Calculated properties

| Formula | System | Method | Remark | Mean H-Al ICOHP (added H bonded to 2 Al) [eV] | Mean H-Al bond order ICOBI (added H bonded to 2 Al) |
|---|---|---|---|---|---|
| initially bare Al(110), after adsorbing 26.7 H per nm² | 0.90 nm² cell | r2SCAN+rVV10 | a rebuilt layer, which a real surface needn't reach; from a provisional projection | -3.23 | 0.41 |